formula  space group  case  method  remark  result
non-crystalline Ga₂O₃  -  O atom (bonded to 3 Ga; 3.41 Å from the defect) at an O vacancy holding two H (charge +2; as one H on metal and a hydroxyl; the missing O was bonded to 3 Ga; nearest metals Ga at 1.8 Å, Ga at 1.8 Å, Ga at 2.6 Å, Ga at 3.1 Å and Ga at 3.5 Å)  HSE06 on r²SCAN geometries  such values missed their lab check; a learned potential made the glass  ¹⁷O C_Q 5.32 MHz
a free-standing (111) film of 5 cation layers cut from polar orthorhombic (Pca21) Hf0.5Zr0.5O2  -  polar axis c, Hf and Zr in alternate planes, with 1 × (Cl⁻ added on the positive face and H⁺ added on the negative face) per 45 Å² cell  PBEsol on r²SCAN+rVV10 geometries  not checked against measurements  surface energy γ (mean of both faces, relative to the crystal and free HCl at 0 K) 0.91 J m⁻²; energy with respect to the bulk monoclinic (P21/c) phase and isolated HCl at 0 K 313.3 meV per cation; relative energy of the parent bulk polymorph, referenced to bulk monoclinic P21/c 55.2 meV per cation; HCl adsorption energy per pair of charges placed on the faces, relative to the clean slab (negative if exothermic) -2.488 eV
Cu  Fm-3m  step along [001] on the (110) surface, unreconstructed, monatomic step, from vicinal (320), terrace width 6.3 Å  LDA on rescaled PBEsol geometries  rough, as it depends on the slab's thickness; such dipoles came out smaller than the few measured ones  electric dipole moment of one repeat length of step (positive for work function change ΔΦ < 0) 0.032 D
amorphous In-Ga oxide (In:Ga = 3:1)  -  Ga atom (bonded to 6 O; to 5 O without the defect; 2.63 Å from the defect) at interstitial H (charge -1; as a hydroxyl; nearest metals In at 2.6 Å, Ga at 2.6 Å, In at 2.8 Å, In at 2.8 Å and In at 3.1 Å)  DFT (r2SCAN)  such values missed their lab check; a learned potential made the glass; it may ionize in a larger cell; metals trap two of the electrons, and in HSE06 such forms are almost never as stable as charge +1; includes a lasting rearrangement of the glass  C_Q(⁷¹Ga) 12.7 MHz; asymmetry parameter of the nuclear quadrupole interaction 0.19
amorphous MoO₃ surface bearing 4.1 OH groups per square nanometer, a model of the native oxide on Mo metal  -  reaction SiMe3(NMe2) → SiMe3* + NMe2* (SiMe3(NMe2) = (dimethylamino)trimethylsilane), lateral cell area 1.46 nm², under 10 Pa of gas  transition-state theory on HSE06-D3(BJ)//r²SCAN+rVV10  r2SCAN+rVV10 missed its lab check on sticking probabilities; a lower, reacted state exists; an electron probably moves on adsorption; one patch of a glass that a learned potential made; the adsorbed molecule is an ion; with estimated vibrations  log k (base 10, k in s⁻¹) for the surface reaction from the adsorbed state at 250 °C -0.2
neutral Ca atom interacting with a neutral Se atom in vacuum  -  lowest electronic state found, unrestricted calculation  scalar-relativistic r²SCAN  -  twice the total spin projection (2S_z) at 1.2 Å 2; twice the total spin projection (2S_z) at 1.3 Å 0.00; twice the total spin projection (2S_z) at 1.4 Å 2; twice the total spin projection (2S_z) at 1.5 Å 2; twice the total spin projection (2S_z) at 1.6 Å 0.00; twice the total spin projection (2S_z) at 1.8 Å 0.00
Mo(C₆H₆)₂ bound to the silicon-terminated (10-11) face of hexagonal-phase MoSi₂  -  -  optB88-vdW//rev-vdW-DF2  the same calculation in rev-vdW-DF2 missed its lab check  ΔE_ads (negative for stable adsorption) -1.36 eV; E_f [reference phases: Mo(s), CH₄(g), H₂(g)] 12.80 eV
an interstitial O2 molecule in amorphous In-Ga oxide (In:Ga = 2:1)  -  at a site beside a void where it rests at charge 0 as a triplet O2 molecule, with O bonded to In at 2.40 Å, and O bonded to In at 2.63 Å  DD-PBE0  a learned potential made the glass; not checked against measurements, and a related check on crystals missed; one site in one model  (−2/0) transition level below the conduction band 1.13 eV; (−1/0) acceptor level below the conduction band 1.68 eV; (−2/−1) double acceptor level below the conduction band 0.57 eV
bare Ru(0001) surface  -  bis(2,4-dimethylpentadienyl)ruthenium adsorbed, simulation cell cross-section 1.01 nm²  RPBE//r²SCAN+rVV10  not checked against measurements; crowded by its periodic images; the adsorbed molecule has a nearly broken bond  adsorption energy for molecular (undissociated) adsorption, negative if favorable 0.47 eV
gas-phase ion-pair formation e⁻ + MoCpCl(CO) → MoCpCl⁻ + CO⁺ + e⁻  -  -  r²SCAN-D4//ωB97X-D3(BJ)  not checked against measurements  thermochemical threshold at 0 K 14.84 eV
Cd-doped polar orthorhombic Hf₀.₅Zr₀.₅O₂ (Pca2₁) with Cd on 6.25% of cation sites and charge-compensating vacancies on 3.12% of O sites  -  cell and ions relaxed to zero stress, single Hf₁₅Zr₁₅Cd₂O₆₂ SQS cell, single-domain state, 1 along the long axis, 3 along P measured from the fluorite phase  hybrid DFT (HSE06)  not checked against measurements  C44 82 GPa; C55 74 GPa; C66 107 GPa
4H-SiC  -  point defect La(C), substitutional site 2b, coordination number 4 with Si ligands, mean bond length at the site 1.88 Å  DFT (r2SCAN)  -  net atomic charge of La from Bader analysis, defect charge state +4 1.50 e; net atomic charge of La from Bader analysis, defect charge state 0 1.30 e; net atomic charge of La from Bader analysis, defect charge state -1 1.30 e
InMe3 adsorbed on amorphous Al2O3 with 7.2 OH per nm²  -  molecular adsorption, coverage 0.90 nm⁻²  HSE06-D3//r²SCAN+rVV10  not checked against measurements; one small patch, and a learned potential made the glass; the surface is metastable, as it has a lower form; at best metastable, as a reacted form is lower in r2SCAN+rVV10; a bond of the surface opens  binding energy to the surface (negative if bound) -1.37 eV
O vacancy holding one H in amorphous In-Zn oxide (In:Zn = 1:3)  -  mean of the values at the individual sites  HSE06 (relaxed in HSE06)  a learned potential made the glass; not checked against measurements; leaves out levels buried in the valence band, so may be too shallow; some of its traps are shallow in r2SCAN, and may ionise in a larger cell  occupied defect Kohn–Sham eigenvalue relative to the CBM, charge -1 -0.61 eV
InGaZnO₄ (amorphous, quench rate = 270 K/ps)  -  O atom (bonded to 1 In, 1 Ga and 1 Zn; to 2 In and 1 Ga without the defect; 2.46 Å from the defect) at an O vacancy holding one H (charge -1; as H on metal; the missing O was bonded to 2 In, 1 Ga and 1 Zn; nearest metals Ga at 1.8 Å, Zn at 1.9 Å, In at 2.3 Å, In at 3.5 Å and In at 3.6 Å)  LAK on r²SCAN geometries  such values missed their lab check; a learned potential made the glass; metals trap two of the electrons, and in HSE06 such forms are almost never as stable as charge +1; includes a lasting rearrangement of the glass  ¹⁷O C_Q 3.35 MHz
gaseous InCpMe  -  name: (cyclopentadienyl)(methyl)indium  r²SCAN-D4//ωB97X-D3(BJ)  not checked against measurements  VIE 6.57 eV; adiabatic ionization potential 5.98 eV; vertical EA 0.90 eV; adiabatic electron affinity (rearranged anion) 1.68 eV; vertical electron detachment energy of the rearranged anion 2.28 eV